First-principles data

hexagonal SrMg2Ag3 in P6/mmm by mBEEF → density of electronic states g(E) within roughly 0.4 eV on either side of the Fermi level 0.444 states/eV per atom
tetragonal Nb3Ru4Cu in I4/mmm by HSE12 → V/N 14.8 Å3/atom
monoclinic MgZnGeSe2S2 in C2 by PBEsol+D3(BJ) → enthalpy of mixing ΔH_mix from the I-4 end members MgZnGeS4 and MgZnGeSe4 4.482 meV atom⁻¹
monoclinic Cd2HfO4 in C2/m, +1.5% biaxial strain in the (001) plane by DFT-HSE06 → calculated minimum direct band gap 3.188 eV, strain energy 1.746 meV atom⁻¹, average in-plane stress (tensile positive) 1.223 GPa
LaAlF6 in Fm-3m by DFT-PBEsol → ΔEf -3.84 eV/atom
tetragonal SrLiO2 in P4/mmm by MACE-MPA-0 (machine-learned potential) → V/N 13.8 Å3/atom
rhombohedral Na3AuS2 in R-3c by r²SCAN+D4 (remark: without LO-TO splitting) → highest Γ-point phonon frequency 365 cm⁻¹
hexagonal cobalt cyanamide (CoCN2) in P6_3/mmc, -2% biaxial strain in the (0001) plane by optB86b-vdW → density of electronic states g(E) within roughly 0.2 eV on either side of the Fermi level 0.359 states/eV per atom, strain energy 5.732 meV atom⁻¹, average in-plane stress (tensile positive) -4.990 GPa
triclinic Y2Cu2Sn2Se5S in P1 by DFT-PBEsol (remark: doubtful: the cells may differ in a second way, such as a distortion that only some of them made, so their differences needn't come from the stated change) → CBM effective mass 0.48 m_e
cubic Laves phase LaCo2 by DFT-HSE06 → V/N 18.2 Å3/atom
rhombohedral CaCdBr2 in R-3m by DFT-PBEsol (remark: without LO-TO splitting) → highest Γ-point phonon frequency 246 cm⁻¹
Y4In3GaSe2 in Pm by DFT-PBEsol → density of electronic states g(E) within roughly 0.4 eV on either side of the Fermi level 0.267 states/eV per atom, Hill-averaged shear modulus GH 39.31 GPa, isotropic Young's modulus in the Voigt–Reuss–Hill (VRH) scheme 99.37 GPa, Γ-point frequency of the computational cell's topmost phonon branch 233.6 cm⁻¹, enthalpy of mixing ΔH_mix from the R-3m end members Y2Ga2Se and Y2In2Se 9.156 meV atom⁻¹, Poisson's ratio from the Hill-averaged bulk and shear moduli 0.264
orthorhombic Ba2SrS3 in Immm by DFT-r2SCAN → V/N 31.3 Å3/atom
rhombohedral BaLi4As2 in R-3m by DFT-HSE06 → CBM effective mass 0.41 m_e
tetragonal Zn4S2SeTe in P-4m2 by PET-MAD-S 1.6 (machine-learned potential) → ΔEf -0.84 eV/atom
Al4GaNPAs3 in Cm by r²SCAN+SOC → ΔEf -0.60 eV/atom